Ba2LaFeO6 (Fm-3m) was studied in vdW-DF-cx (remark: not the ground state), where its computed largest gap near E_F equals 0.406 eV and its computed energy separation between the highest filled and lowest empty states equals 0.406 eV.